Ge1 Mg1 Ni1 Rh1 (space group No. 216)
functional: r²SCAN
calculated band gap: 0.00 eV

Al4 Co1 Fe3 (space group No. 123)
functional: r²SCAN
formation energy per atom: -0.30 eV atom⁻¹